Calculated properties

r²SCAN gives orthorhombic Ir5 Sc6 Zn1 [Immm, No. 71] a shear modulus of 68 GPa and a Young's modulus of 179 GPa.
r²SCAN gives trigonal K2 O3 Te1 [P-3, No. 147] a shear modulus of 15 GPa and a Young's modulus of 38 GPa.
r²SCAN predicts that orthorhombic Cu1 Hf1 Pt2 [Pmmn, No. 59] has a shear modulus of 74 GPa and a Young's modulus of 200 GPa.
r²SCAN predicts that hexagonal Ni1 Pb3 Tb5 [P6<sub>3</sub>/mcm, No. 193] has a shear modulus of 35 GPa and a Young's modulus of 89 GPa.